We ran optPBE-vdW on Y2PdAg (P4/mmm) (+2% biaxial strain in the (110) plane, other dimensions held) and found that its lowest optical phonon at the zone centre (negative if imaginary) is 68.21 cm⁻¹.
When Co4PtAl5 (#123) is calculated with DFT-PBEsol, the lowest optical phonon at the zone centre (negative if imaginary) is 62.71 cm⁻¹.
When SnGe (P-3m1) (at 2 GPa) is calculated with DFT-PBEsol, the lowest optical phonon at the zone centre (negative if imaginary) is 27.45 cm⁻¹.
We ran DFT-PBEsol on V5Ni (#65) and found that its lowest optical phonon at the zone centre (negative if imaginary) is 145.2 cm⁻¹.
We ran MACE-MPA-0 (machine-learned potential) on Mg2TaPt3 (#123) and found that its lowest optical phonon at the zone centre (negative if imaginary) is 58.20 cm⁻¹.
When AgCuSb (#216) ((001) biaxial strain, ε = -3%) is calculated with PET-OMAD-S (machine-learned potential), the lowest optical phonon at the zone centre (negative if imaginary) is 94.61 cm⁻¹.
We ran DFT-PBEsol on wolframite InTaO4 (#13) (uniaxially strained by +0.5% along [010]) and found that its lowest optical phonon at the zone centre (negative if imaginary) is 104.7 cm⁻¹, its mean electronic relative permittivity is 4.954 and its long-wavelength refractive index (mean over directions) is 2.226.
When ordered Mg0.5Zn1.5Pt (#191) is calculated with DFT (LDA), the lowest optical phonon at the zone centre (negative if imaginary) is 16.00 cm⁻¹.
We ran DFT-PBEsol on Os3As2 (P-3m1) (+3% shear strain between [0001] and [11-20]) and found that its lowest optical phonon at the zone centre (negative if imaginary) is 87.58 cm⁻¹.
We ran DFT-PBEsol on ordered Ti0.5Zr0.5MoSi (#107) (same cell size and shape as TiZrTa2Si2) and found that its lowest optical phonon at the zone centre (negative if imaginary) is 132.4 cm⁻¹.
We ran MACE-MPA-0 (machine-learned potential) on Ta3Pd2Zn (#99) and found that its lowest optical phonon at the zone centre (negative if imaginary) is 52.44 cm⁻¹.
We ran r²SCAN+D3(BJ) on CCl2F2 (#43) (at a pressure of 6 GPa) and found that its lowest optical phonon at the zone centre (negative if imaginary) is -29.59 cm⁻¹.